DFT results

r2SCAN+rVV10 predicts that MgBe2Se3 in Cmc21 has a shear modulus of elasticity of 35 GPa and a Young's modulus of elasticity of 91 GPa.
DFT (r2SCAN) gives tetragonal La1 Mn2 P2 in I4/mmm, no. 139 a heat of formation of -1.05 eV/atom.